DFT results

compound; symmetry; theory; result
KLiMg3O4; Cm; r²SCAN; hole effective mass (harmonic mean over directions) 3.257 m_e
Mg4ZnCdSe6; P1; r²SCAN; "hole effective mass (harmonic mean over directions) 0.482 m_e; polycrystalline shear modulus in the Voigt-Reuss-Hill approximation 18.59 GPa; Young's modulus (Voigt–Reuss–Hill average) 49.83 GPa; maximum phonon frequency at Γ (simulation cell) 300.7 cm-1; ΔH_mix relative to Mg2CdSe3 (Cc) and Mg2ZnSe3 (Cc) 2.807 meV atom⁻¹; Poisson's ratio from the Hill-averaged bulk and shear moduli 0.340"